Computed values

Q: What does PBEsol on HSE06 geometries give for C at the N position next to Mg at the Al position in wurtzite AlN (No. 186) (charge -1, spin 1/2, about C3v symmetry, nucleus: Al with 4 N at 1.86 to 1.91 Å, 4.92 Å from the atom with the most spin, mean of 3 alike) (remark: the isotropic part lacks core polarization)?
A: The isotropic component of the aluminum-27 hyperfine interaction is 2.11 MHz and the ²⁷Al dipolar hyperfine coupling b (A$_∥$ = a$_{iso}$ + 2b) is 0.59 MHz.

Q: What does DD-PBE0 on HSE06 geometries give for Cl at the O position next to Si at the Al position in sapphire (Al$_2$O$_3$) (charge -1, spin 1/2, about C1 symmetry, nucleus: Al with 6 O at 1.87 to 2.21 Å, 2.48 Å from the atom with the most spin) (remark: the isotropic part lacks core polarization)?
A: The isotropic component of the aluminum-27 hyperfine interaction is 93.2 MHz and the ²⁷Al dipolar hyperfine coupling b (A$_∥$ = a$_{iso}$ + 2b) is 5.71 MHz.

Q: What does PBEsol on HSE06 geometries give for Al at the Hf position next to H in an interstitial position in HfO$_4$Zr (No. 7) (polar orthorhombic phase, Hf and Zr in alternate (001) planes, charge -1, spin 1/2, about C1 symmetry, nucleus: Al with 6 O at 1.88 to 2.04 Å, part of the defect, 3.96 Å from the atom with the most spin) (remark: this charge is never the stable one; the isotropic part lacks core polarization)?
A: The isotropic component of the aluminum-27 hyperfine interaction is 0.22 MHz and the ²⁷Al dipolar hyperfine coupling b (A$_∥$ = a$_{iso}$ + 2b) is 0.13 MHz.